Computed values

* substrate-free Hf0.5Zr0.5O2 film with a thickness of 8 cation layers, cut parallel to the (010) plane of the polar Pca21 crystal, polar c axis, layer-by-layer Hf/Zr ordering, 2 adsorbed H2O per face per 27 Å² surface unit cell: r²SCAN+rVV10 (remark: not checked against measurements) Δd_3,4/d_bulk (cation layers counted from the surface, average of both surfaces) -0.2 %